{"formula": "C8H12Cl2O4", "sg": "No. 14", "xc": "r2SCAN+rVV10", "electron density-of-states effective mass [m₀]": 14, "conduction-band effective DOS at room temperature [cm⁻³]": 1.2e+21, "E_CB2 − E_CB1 [eV]": 0.00, "m_h [m₀]": 28, "hole density-of-states effective mass [m₀]": 17, "N_v at room temperature [cm⁻³]": 1.7e+21}
{"formula": "SrAg2SnS4", "sg": "No. 23", "xc": "r2SCAN meta-GGA", "electron density-of-states effective mass [m₀]": 0.32, "conduction-band effective DOS at room temperature [cm⁻³]": 4.6e+18, "E_CB2 − E_CB1 [eV]": 1.45, "m_h [m₀]": 0.46, "hole density-of-states effective mass [m₀]": 0.50, "N_v at room temperature [cm⁻³]": 8.7e+18}
{"formula": "C10H15As5Cu2FeI2", "sg": "No. 2", "xc": "r2SCAN+rVV10", "electron density-of-states effective mass [m₀]": 8.2, "conduction-band effective DOS at room temperature [cm⁻³]": 5.9e+20, "E_CB2 − E_CB1 [eV]": 0.01, "m_h [m₀]": 24, "hole density-of-states effective mass [m₀]": 11, "N_v at room temperature [cm⁻³]": 9.4e+20}
{"formula": "KEuHgBi", "sg": "No. 216", "xc": "r2SCAN+rVV10", "electron density-of-states effective mass [m₀]": 0.90, "conduction-band effective DOS at room temperature [cm⁻³]": 2.1e+19, "energy separation to the next conduction band of the same spin [eV]": 0.89, "energy separation to the opposite-spin conduction band minimum [eV]": 0.28, "m_h [m₀]": 0.85, "hole density-of-states effective mass [m₀]": 4.5}
{"formula": "C8H12O8Si", "sg": "No. 114", "xc": "r2SCAN+rVV10", "electron density-of-states effective mass [m₀]": 4.0, "conduction-band effective DOS at room temperature [cm⁻³]": 2e+20, "E_CB2 − E_CB1 [eV]": 0.00, "m_h [m₀]": 7.5, "hole density-of-states effective mass [m₀]": 11, "N_v at room temperature [cm⁻³]": 9.7e+20}
{"formula": "CsBiSeS", "sg": "R3m", "xc": "r2SCAN+rVV10", "electron density-of-states effective mass [m₀]": 0.29, "conduction-band effective DOS at room temperature [cm⁻³]": 4e+18, "E_CB2 − E_CB1 [eV]": 1.43, "m_h [m₀]": 1.7, "hole density-of-states effective mass [m₀]": 7.0, "N_v at room temperature [cm⁻³]": 4.6e+20}
{"formula": "Cs2TmNpSe4", "sg": "No. 10", "xc": "r2SCAN+rVV10", "electron density-of-states effective mass [m₀]": 0.57, "conduction-band effective DOS at room temperature [cm⁻³]": 1.1e+19, "energy separation to the next conduction band of the same spin [eV]": 0.00, "energy separation to the opposite-spin conduction band minimum [eV]": 0.21, "m_h [m₀]": 0.85, "hole density-of-states effective mass [m₀]": 1.5}
{"formula": "Rb2NaWF6", "sg": "No. 225", "xc": "r2SCAN+U", "electron density-of-states effective mass [m₀]": 0.32, "conduction-band effective DOS at room temperature [cm⁻³]": 4.4e+18, "energy separation to the next conduction band of the same spin [eV]": 2.33, "energy separation to the opposite-spin conduction band minimum [eV]": 0.41, "m_h [m₀]": 11, "hole density-of-states effective mass [m₀]": 19}
{"formula": "Cu2ZnSnSe2S2", "sg": "Fmm2", "xc": "r2SCAN meta-GGA", "electron density-of-states effective mass [m₀]": 0.073, "conduction-band effective DOS at room temperature [cm⁻³]": 5e+17, "E_CB2 − E_CB1 [eV]": 1.71, "m_h [m₀]": 0.56, "hole density-of-states effective mass [m₀]": 1.0, "N_v at room temperature [cm⁻³]": 2.5e+19}
{"formula": "KAg(SO4)2", "sg": "P-1", "xc": "r2SCAN meta-GGA", "electron density-of-states effective mass [m₀]": 13, "conduction-band effective DOS at room temperature [cm⁻³]": 1.2e+21, "E_CB2 − E_CB1 [eV]": 4.93, "m_h [m₀]": 4.6, "hole density-of-states effective mass [m₀]": 4.4, "N_v at room temperature [cm⁻³]": 2.3e+20}
{"formula": "Ac2Ta2O7Cl2", "sg": "No. 12", "xc": "r2SCAN meta-GGA", "electron density-of-states effective mass [m₀]": 4.1, "conduction-band effective DOS at room temperature [cm⁻³]": 2.1e+20, "E_CB2 − E_CB1 [eV]": 0.50, "m_h [m₀]": 3.1, "hole density-of-states effective mass [m₀]": 8.3, "N_v at room temperature [cm⁻³]": 6e+20}
{"formula": "LuNpO4", "sg": "No. 123", "xc": "r2SCAN meta-GGA", "electron density-of-states effective mass [m₀]": 2.4, "conduction-band effective DOS at room temperature [cm⁻³]": 9.4e+19, "energy separation to the next conduction band of the same spin [eV]": 0.82, "energy separation to the opposite-spin conduction band minimum [eV]": 0.92, "m_h [m₀]": 5.2, "hole density-of-states effective mass [m₀]": 5.1}
{"formula": "Rb2KLuCl6", "sg": "Fm-3m", "xc": "r2SCAN+rVV10", "electron density-of-states effective mass [m₀]": 0.45, "conduction-band effective DOS at room temperature [cm⁻³]": 7.6e+18, "E_CB2 − E_CB1 [eV]": 0.47, "m_h [m₀]": 3.0, "hole density-of-states effective mass [m₀]": 11, "N_v at room temperature [cm⁻³]": 8.6e+20}
{"formula": "NaErP2S6", "sg": "No. 2", "xc": "r2SCAN meta-GGA", "electron density-of-states effective mass [m₀]": 1.2, "conduction-band effective DOS at room temperature [cm⁻³]": 3.3e+19, "E_CB2 − E_CB1 [eV]": 0.34, "m_h [m₀]": 2.1, "hole density-of-states effective mass [m₀]": 4.2, "N_v at room temperature [cm⁻³]": 2.1e+20}
{"formula": "N2S4O2", "sg": "No. 2", "xc": "r2SCAN+rVV10", "electron density-of-states effective mass [m₀]": 5.1, "conduction-band effective DOS at room temperature [cm⁻³]": 2.9e+20, "E_CB2 − E_CB1 [eV]": 0.08, "m_h [m₀]": 5.4, "hole density-of-states effective mass [m₀]": 4.7, "N_v at room temperature [cm⁻³]": 2.5e+20}
{"formula": "FrMnP", "sg": "No. 129", "xc": "r2SCAN+rVV10", "electron density-of-states effective mass [m₀]": 0.34, "conduction-band effective DOS at room temperature [cm⁻³]": 5.1e+18, "energy separation to the next conduction band of the same spin [eV]": 0.05, "m_h [m₀]": 0.81, "hole density-of-states effective mass [m₀]": 2.6, "N_v at room temperature [cm⁻³]": 1e+20}
{"formula": "AgCu4(PO4)3", "sg": "No. 15", "xc": "r2SCAN meta-GGA", "electron density-of-states effective mass [m₀]": 9.8, "conduction-band effective DOS at room temperature [cm⁻³]": 7.7e+20, "energy separation to the next conduction band of the same spin [eV]": 0.00, "hole density-of-states effective mass [m₀]": 21, "N_v at room temperature [cm⁻³]": 2.4e+21, "splitting between the top valence band and the next same-spin band [eV]": 0.00}
{"formula": "Ba3OS2", "sg": "No. 15", "xc": "r2SCAN+rVV10", "electron density-of-states effective mass [m₀]": 2.1, "conduction-band effective DOS at room temperature [cm⁻³]": 7.7e+19, "E_CB2 − E_CB1 [eV]": 0.00, "m_h [m₀]": 4.5, "hole density-of-states effective mass [m₀]": 7.6, "N_v at room temperature [cm⁻³]": 5.3e+20}
{"formula": "Ti2VO6", "sg": "No. 58", "xc": "r2SCAN+U", "electron density-of-states effective mass [m₀]": 4.3, "conduction-band effective DOS at room temperature [cm⁻³]": 2.2e+20, "energy separation to the next conduction band of the same spin [eV]": 0.01, "m_h [m₀]": 8.2, "hole density-of-states effective mass [m₀]": 8.0, "N_v at room temperature [cm⁻³]": 5.7e+20}
{"formula": "C10H16N6O6", "sg": "No. 14", "xc": "r2SCAN+rVV10", "electron density-of-states effective mass [m₀]": 14, "conduction-band effective DOS at room temperature [cm⁻³]": 1.4e+21, "E_CB2 − E_CB1 [eV]": 0.00, "hole density-of-states effective mass [m₀]": 31, "N_v at room temperature [cm⁻³]": 4.3e+21, "energy offset between the first and second valence bands [eV]": 0.00}
{"formula": "X1-La2SiO5", "xc": "r2SCAN meta-GGA", "electron density-of-states effective mass [m₀]": 14, "conduction-band effective DOS at room temperature [cm⁻³]": 1.3e+21, "E_CB2 − E_CB1 [eV]": 0.00, "m_h [m₀]": 2.7, "hole density-of-states effective mass [m₀]": 2.5, "N_v at room temperature [cm⁻³]": 1e+20}
{"formula": "Tl3LaNp2S6", "sg": "No. 12", "xc": "r2SCAN+rVV10", "electron density-of-states effective mass [m₀]": 4.0, "conduction-band effective DOS at room temperature [cm⁻³]": 2e+20, "energy separation to the next conduction band of the same spin [eV]": 0.00, "m_h [m₀]": 12, "hole density-of-states effective mass [m₀]": 10, "N_v at room temperature [cm⁻³]": 8.3e+20}
{"formula": "Ba5Bi2O10", "sg": "No. 9", "xc": "r2SCAN meta-GGA", "electron density-of-states effective mass [m₀]": 0.69, "conduction-band effective DOS at room temperature [cm⁻³]": 1.4e+19, "E_CB2 − E_CB1 [eV]": 0.19, "m_h [m₀]": 42, "hole density-of-states effective mass [m₀]": 20, "N_v at room temperature [cm⁻³]": 2.3e+21}
{"formula": "ordered AgSe0.5S1.5", "sg": "No. 9", "xc": "r2SCAN meta-GGA", "electron density-of-states effective mass [m₀]": 0.86, "conduction-band effective DOS at room temperature [cm⁻³]": 2e+19, "E_CB2 − E_CB1 [eV]": 0.18, "m_h [m₀]": 1.7, "hole density-of-states effective mass [m₀]": 1.7, "N_v at room temperature [cm⁻³]": 5.5e+19}